| compound | space group | functional | remark | top optical phonon [cm⁻¹] |
|---|---|---|---|---|
| ZnTiMoO6 | P3 | r²SCANh | without LO-TO splitting | 842 |